DFT results

## amorphous 1:3:2 indium-gallium-zinc oxide, O atom (neighbours Ga at 1.86 Å (which has 4 O), Ga at 1.88 Å (4 O), Ga at 1.88 Å (4 O); 2.98 Å from the defect) at an O vacancy holding one H (charge +1; as H on metal; the missing O was bonded to 1 In, 1 Ga and 1 Zn; nearest metals Zn at 1.8 Å, In at 2.2 Å, Ga at 2.7 Å, Zn at 3.3 Å and Zn at 3.7 Å)
r2SCAN ΔSCF results
remark: not checked against measurements; a learned potential made the glass; without the cell's charged background, about 0.2 eV higher per unit of positive charge
core-level O 1s binding-energy shift (relative to its element's mean in the defect-free film): 1.13 eV

## amorphous InGaZnO4 of low density (5.53 g/cm³), O atom (of a hydroxyl; neighbours Zn at 1.97 Å (which has 4 O), In at 2.19 Å (5 O), In at 2.43 Å (4 O); H at 0.981 Å; 0.98 Å from the defect) at interstitial H (charge -1; as a hydroxyl; nearest metals Zn at 2.4 Å, In at 2.5 Å, In at 2.5 Å, In at 2.6 Å and Ga at 2.9 Å)
r2SCAN ΔSCF results
remark: a learned potential made the glass; it may ionize in a larger cell; metals trap two of the electrons, and in HSE06 such forms are almost never as stable as charge +1; without the cell's charged background, about 0.2 eV higher per unit of positive charge
core-level O 1s binding-energy shift (relative to its element's mean in the defect-free film): 1.38 eV

## non-crystalline Si<sub>3</sub>N<sub>4</sub> functionalized with NH<sub>2</sub> at 4.3 groups/nm² and NH at 4.3 groups/nm², O atom (in C7H6O; bonded to C, and to Si of the surface) of reacted benzaldehyde (inserted into a surface Si-N bond), surface coverage 0.86 nm⁻²
PBEsol ΔSCF on r2SCAN+rVV10 geometries results
remark: not checked against measurements; one small patch, and a learned potential made the glass; the surface is metastable, as it has a lower form; other products may be lower
core-level O 1s binding-energy shift (relative to O bonded to C in gaseous benzaldehyde): -0.93 eV

## non-crystalline Ga-Zn oxide of metal composition Ga:Zn = 5:1, O atom (neighbours Ga at 1.88 Å (which has 5 O), Ga at 1.89 Å (4 O), Ga at 1.90 Å (4 O); 3.65 Å from the defect) at an O vacancy holding one H (charge +1; as H on metal; the missing O was bonded to 2 Ga and 1 Zn; nearest metals Ga at 1.9 Å, Ga at 2.0 Å, Ga at 3.2 Å, Ga at 3.3 Å and Zn at 3.5 Å)
HSE06 ΔSCF on r2SCAN geometries results
remark: not checked against measurements; a learned potential made the glass; without the cell's charged background, about 0.2 eV higher per unit of positive charge
core-level O 1s binding-energy shift (relative to its element's mean in the defect-free film): 0.27 eV